Simulation summary

- Ti4NiZn in P4/mmm: DFT-PBEsol lowest optical phonon frequency at Γ (imaginary shown as negative) 120.3 cm^-1
- RbLiGeF6 in P312: DFT (LDA) lowest optical phonon frequency at Γ (imaginary shown as negative) 75.09 cm^-1
- Zr₅TiZn₆ in No. 65: SevenNet-0 (machine-learned potential) (remark: doubtful: it relaxed to a cell whose proportions differ from the given one's by over 8%) lowest optical phonon frequency at Γ (imaginary shown as negative) 47.74 cm^-1
- V₂WRh in No. 123: SevenNet-0 (machine-learned potential) lowest optical phonon frequency at Γ (imaginary shown as negative) 78.55 cm^-1
- CaLa₄Te₅ in No. 139: DFT-PBEsol lowest optical phonon frequency at Γ (imaginary shown as negative) 25.22 cm^-1
- Ta₃In in No. 123: SG4 lowest optical phonon frequency at Γ (imaginary shown as negative) 112.2 cm^-1
- FrAlGe in No. 129: PET-MAD-S 1.6 (machine-learned potential) (remark: doubtful: it relaxed to a cell whose proportions differ from the given one's by over 8%) lowest optical phonon frequency at Γ (imaginary shown as negative) 28.41 cm^-1
- Hf5C4N in I4/m: PET-OMat-S (machine-learned potential) lowest optical phonon frequency at Γ (imaginary shown as negative) 145.2 cm^-1
- SrAu₃Si₂ in No. 12: PET-OMat-S (machine-learned potential) lowest optical phonon frequency at Γ (imaginary shown as negative) 36.10 cm^-1
- LaFeIrSi₂ in No. 119: PET-OMat-S (machine-learned potential) lowest optical phonon frequency at Γ (imaginary shown as negative) 121.7 cm^-1
- AgCu₃In in No. 2: PET-OMat-S (machine-learned potential) lowest optical phonon frequency at Γ (imaginary shown as negative) 56.03 cm^-1
- FeCoNi4 in Pmm2: PET-OMat-S (machine-learned potential) lowest optical phonon frequency at Γ (imaginary shown as negative) 98.91 cm^-1
- Ba3Sr3Ca in P63/m: DFT-PBEsol lowest optical phonon frequency at Γ (imaginary shown as negative) 38.54 cm^-1
- HgZnSSe in No. 6: PET-MAD-S 1.6 (machine-learned potential) lowest optical phonon frequency at Γ (imaginary shown as negative) 15.69 cm^-1
- Cd₂HgSe₂Te in No. 156: PET-OMAD-S (machine-learned potential) lowest optical phonon frequency at Γ (imaginary shown as negative) 19.58 cm^-1
- Co₂Pt₂NiAl in No. 12: MACE-MPA-0 (machine-learned potential) lowest optical phonon frequency at Γ (imaginary shown as negative) 82.47 cm^-1
- CuIn₂Sb₂ in No. 14: DFT-PBEsol lowest optical phonon frequency at Γ (imaginary shown as negative) 33.92 cm^-1
- BaAg₂SnS₂Se₂ in No. 5: PET-OMat-S+D3(BJ) (machine-learned potential) lowest optical phonon frequency at Γ (imaginary shown as negative) 41.25 cm^-1
- Ti₅MoMn₆ in No. 71: DFT-PBEsol lowest optical phonon frequency at Γ (imaginary shown as negative) 156.2 cm^-1
- Sr2Mg6Sn3 in P-62m: DFT-PBEsol lowest optical phonon frequency at Γ (imaginary shown as negative) 67.68 cm^-1
- Zr₂AgAl in No. 139: DFT-PBEsol lowest optical phonon frequency at Γ (imaginary shown as negative) 115.1 cm^-1
- FePd₂Cu in No. 139: PET-OMat-S (machine-learned potential) lowest optical phonon frequency at Γ (imaginary shown as negative) 132.4 cm^-1
- BaMg₂S₃ in No. 71: MACE-MPA-0 (machine-learned potential) lowest optical phonon frequency at Γ (imaginary shown as negative) 65.84 cm^-1
- SrAuP in No. 198: DFT-PBEsol lowest optical phonon frequency at Γ (imaginary shown as negative) 40.60 cm^-1